{"compound": "monoclinic Bi8 In3 Nb4 O28 Sb1", "space_group": "P2/m, #10", "method": "HSE06", "remark": "with spin-orbit coupling", "energy above the convex hull of competing phases [meV/atom]": 101}
{"compound": "triclinic CaLu₇Bi₈O₃₂ (calcium lutetium bismuth oxide)", "space_group": "P1, #1", "method": "B3LYP", "remark": "with spin-orbit coupling", "energy above the convex hull of competing phases [meV/atom]": 94}